First-principles data

- orthorhombic Ca2MgAsSb [Cmc21], (100) surface plane, 4.4 Å film: HSE06 mean nearest-neighbour distance 2.756 angstrom, film thickness (nucleus to nucleus) 2.557 angstrom, separation of the closest pair of atoms 2.624 angstrom
- SrMg2Ag [Cmcm], (001) surface, 12.6 Å film: r2SCAN mean nearest-neighbour distance 2.923 angstrom, film thickness (nucleus to nucleus) 11.44 angstrom, separation of the closest pair of atoms 2.777 angstrom